DFT results

* V3B2 [P4/mbm, #127]: DFT (PBEsol) density of states within about 0.4 eV of the Fermi level 0.397 states/eV per atom
* HfZrTiTe3Se3 [Cm]: DFT (LDA) density of states within about 0.4 eV of the Fermi level 0.358 states/eV per atom
* Ca2Zn6Si3 [P31m, #157], neutral Ca antisite on the Zn site (Ca_Zn) (7-fold site), 33-atom supercell: SG4 density of states within about 0.4 eV of the Fermi level 0.256 states/eV per atom
* Ti4Co7Ge6 [Im-3m, #229], neutral O interstitial (O_i), 34-atom supercell: DFT (r2SCAN) (remark: doubtful: the average over energy may be far from the value at the Fermi level itself, and can even change the other way) density of states within about 0.4 eV of the Fermi level 0.700 states/eV per atom
* TaPtS2Se2 [P3m1], Fe substituting for Ta, 1 in 4: vdW-DF3-opt2 density of states within about 0.4 eV of the Fermi level 0.243 states/eV per atom
* LaYPd5Ga2 [P4/mmm]: DFT (r2SCAN) density of states within about 0.4 eV of the Fermi level 0.474 states/eV per atom
* ZrAu [P4/nmm, #129], Pd substitutional on Au (Pd_Au), 1-in-16 replacement: DFT (r2SCAN) density of states within about 0.4 eV of the Fermi level 0.514 states/eV per atom
* Mg3Y4Ir [P4/mmm, #123], neutral Y vacancy defect (Vac_Y) (14-fold site), 32-atom supercell: DFT (PBEsol) density of states within about 0.4 eV of the Fermi level 0.857 states/eV per atom
* GaAl3N2As2 [P3m1], P substituting for As (next to 4 Al), 1 in 8: WC density of states within about 0.4 eV of the Fermi level 0.109 states/eV per atom
* Y2TaPt9 [P4/mmm, #123], neutral Ta antisite on the Pt site (Ta_Pt) (site 4 of 4), 24-atom supercell: hybrid DFT (HSE06) density of states within about 0.4 eV of the Fermi level 0.300 states/eV per atom
* RhPd3As8 [R-3, #148]: r²SCAN-L density of states within about 0.4 eV of the Fermi level 0.342 states/eV per atom
* La2Pd2Zn [C2/m, #12]: DFT (r2SCAN) density of states within about 0.4 eV of the Fermi level 0.712 states/eV per atom, shear modulus (Hill average) 20.31 GPa, Young's modulus (Hill average) 56.12 GPa, Poisson's ratio (Hill average) 0.381, longitudinal speed of sound in a polycrystal 3.624 km/s, transverse speed of sound in a polycrystal 1.587 km/s
* MoReS3Te [Pm], P substituting for S (site 1 of 3), 16.7% P: DFT (LDA) density of states within about 0.4 eV of the Fermi level 0.455 states/eV per atom
* NbMn4In [F-43m, #216], Ge substitutional on In (Ge_In), 1-in-4 replacement: hybrid DFT (HSE06) density of states within about 0.4 eV of the Fermi level 0.494 states/eV per atom, spin polarisation near the Fermi level -16.95 %, net spin moment of the cell 52.82 μB, largest spin moment on one atom 3.665 μB
* Mo9NiSi6 [C2], neutral Mo vacancy (15-fold site), 32-atom cell: DFT (LDA) density of states within about 0.4 eV of the Fermi level 0.637 states/eV per atom
* Rh2In2Sn [P4/mbm, #127], Si substitutional on Sn (Si_Sn), 1-in-6 replacement: r²SCAN+D3(BJ)-ATM density of states within about 0.4 eV of the Fermi level 0.421 states/eV per atom